Compound, Symmetry, Theory, Result
monoclinic Tl4Ni7(PO4)6, "Cm, No. 8", r2SCAN+U, density of states effective mass for electrons 6.9 m_e; effective density of states in the conduction band at 300 K 4.6e+20 cm^-3; CB1–CB2 separation within the CBM spin channel 0.00 eV; mh* 8.2 m_e; density-of-states mass md* for holes 6.8 m_e; NV (300 K) 4.5e+20 cm^-3
trigonal InSnVCl6, "P312, No. 149", r2SCAN+U+rVV10, main component Vzz of the EFG tensor at In -0.69 ×10²¹ V/m²; asymmetry parameter η of the In EFG tensor 0.00; absolute value of the nuclear quadrupole coupling constant of indium 12.9 MHz; highest pure quadrupole resonance frequency of indium 2.14 MHz; main component Vzz of the EFG tensor at Sn 3.56 ×10²¹ V/m²; asymmetry parameter η of the Sn EFG tensor 0.00